DFT results

PET-OMat-S (machine-learned potential) gives As4Hf3Rh4Ti [Pm] a ΔHf of -0.9 eV atom⁻¹.
optPBE-vdW gives BeNaP [P6_3/mmc] a ΔHf of -0.6 eV atom⁻¹.
DFT (PBEsol) predicts that Be3HgTe7Zn3 [R3m] has a ΔHf of -0.3 eV atom⁻¹.
rMS-RPBEl predicts that In6P4AsSb [P3m1] has a ΔHf of -0.2 eV atom⁻¹.
MACE-MPA-0 (machine-learned potential) predicts that Cd4O5Zn [I4] has a ΔHf of -1.2 eV atom⁻¹.
DFT (PBEsol) gives Al5As4Sb [R-3m] a ΔHf of -0.2 eV atom⁻¹.
r2SCAN-L predicts that CSY2 [R-3m] has a ΔHf of -1.5 eV atom⁻¹.
DFT-LDA gives Al2Ge2O7 [C2/c] (remark: doubtful: it includes the strain energy of another functional's geometry) a ΔHf of -2.6 eV atom⁻¹.